| crystal | case | functional | remark | result |
|---|---|---|---|---|
| adsorbed Mo(CH2CCH2) on Mo(321) | - | RPBE//rev-vdW-DF2 | the same calculation in rev-vdW-DF2 missed its lab check | formation energy (against Mo(s), CH4(g) and H2(g)) 3.33 eV |
| CHC on the (0001) surface of ruthenium precovered with 7.9 CO species per nm² | lateral cell area: 1.02 nm² | optB88-vdW//rev-vdW-DF2 | the same calculation in rev-vdW-DF2 missed its lab check on clean surfaces | formation energy (against CH4(g) and H2(g)) 2.47 eV; change in adsorption energy from the clean surface (positive if weaker) 0.51 eV |
| adsorbed CH3CNH on Rh(111) | - | RPBE//rev-vdW-DF2 | the same calculation in rev-vdW-DF2 missed its lab check | formation energy (against CH4(g), NH3(g) and H2(g)) 2.46 eV |
| CH3NH on the mixed nitrogen/titanium-terminated TiN (100) surface | - | optB88-vdW//rev-vdW-DF2 | the same calculation in rev-vdW-DF2 missed its lab check | formation energy (against CH4(g), NH3(g) and H2(g)) 0.40 eV |